{"compound": "Ba4MgSi2N6", "space_group": "Fddd", "method": "HSE", "theoretical energy band gap [eV]": 2.55}
{"compound": "BiInO2", "space_group": "No. 166", "method": "r²SCAN+rVV10", "theoretical energy band gap [eV]": 0.00}